Simulation summary

PBEsol predicts that Co2Ni2Pt5Ru (P2/m) has a cell volume per atom of 13.2 Å^3/atom.

r²SCAN+rVV10 gives FeMgMnV (P4/nmm) (remark: doubtful) a cell volume per atom of 14.9 Å^3/atom.